{"compound": "B2NP", "space_group": "P3m1", "system": "(11-20) surface, 7.2 Å film", "method": "DFT (PBEsol)", "VBM depth below vacuum [eV]": 4.9}
{"compound": "InGaAl3As5", "space_group": "R3m", "system": "Ge substituting for Al (site 3 of 3), 1 in 12", "method": "DFT (PBE)", "cell parameter a [Å]": 4.133, "length of lattice vector c [Å]": 50.46, "average distance from the dopant site to its 4 nearest neighbors [Å]": 2.566, "relative change in mean atomic volume [%]": 0.787}
{"compound": "Bi1 In1 O8 Sb1 Ta1", "space_group": "Cm", "method": "HSE06@PBE", "calculated band gap Eg [eV]": 3.5}
{"compound": "Cr3 Ga1", "space_group": "Pm3̄n", "system": "substitutional Ge on the Ga site, 1 in every 8 substituted", "method": "DFT (PBEsol)", "substitution energy [eV]": -0.4}
{"compound": "InGa2Al3AsP5", "space_group": "Cm", "method": "r2SCAN meta-GGA", "E_f [eV atom⁻¹]": -0.6}
{"compound": "lithium arsenide", "space_group": "P6/mmm", "method": "HSE06@PBE", "calculated band gap Eg [eV]": 1.5}
{"compound": "Ta2NbN3", "space_group": "P-6", "system": "neutral Nb vacancy, 36-atom cell", "method": "DFT (PBE)", "density of states within about 0.4 eV of the Fermi energy [states/eV per atom]": 0.204}
{"compound": "Bi3 S2 Sb1 Se4", "space_group": "Cm", "method": "optB88-vdW", "remark": "doubtful: the gap is so narrow that the bands may be inverted", "orientationally averaged effective hole mass (harmonic average) [m_0]": 0.173}
{"compound": "C1 N2 Ti3", "space_group": "P3̄m1", "system": "neutral C vacancy, periodic cell with 48 atoms", "method": "r²SCAN+rVV10", "density of states within about 0.4 eV of the Fermi energy [states/eV per atom]": 0.347}
{"compound": "Ge1 O4 Si1(100)", "space_group": "Pmn2₁", "system": "7.0-Å-thick slab", "method": "HSE06@PBE", "calculated band gap Eg [eV]": 2.8}
{"compound": "Ga1 Mn1 Pt1", "space_group": "P6₃/mmc", "system": "neutral Mn antisite on the Ga site, periodic cell with 36 atoms", "method": "DFT (PBEsol)", "density of states within about 0.4 eV of the Fermi energy [states/eV per atom]": 0.600, "near-EF spin polarization [%]": -28.56, "net μ_spin per cell [μ_B]": 45.09, "largest on-site spin moment [μ_B]": 3.365}
{"compound": "C1 Hf1 N1 W1", "space_group": "P3m1", "method": "LAK", "density of states within about 0.4 eV of the Fermi energy [states/eV per atom]": 0.375}